First-principles data

- the reaction MoCl5(g) + 5/2 chd(g) → Mo(s) + 5/2 C6H6(g) + 5 HCl(g), chd: 1,3-cyclohexadiene: ωB97M(2) with measured sublimation enthalpies (remark: the same calculation in ωB97M-V missed its lab check) reaction enthalpy at 298 K -1.29 eV
- reaction Ru(EtCp)(dmpd)(g) + 28 H2O(g) → Ru(s) + 14 CO2(g) + 38 H2(g), dmpd: 2,4-dimethylpentadienyl: ωB97M-V with measured sublimation enthalpies (remark: this method missed its lab check) reaction enthalpy at 298 K 12.31 eV
- reaction Rh(hfac)(CO)2(g) + Zn(C2H5)2(g) → Rh(s) + Zn(C2H5)(hfac)(g) + 1/2 C2H4(g) + 1/2 C2H6(g) + 2 CO(g), hfac: hexafluoroacetylacetonate: CCSD(T) with measured sublimation enthalpies reaction enthalpy at 298 K -0.43 eV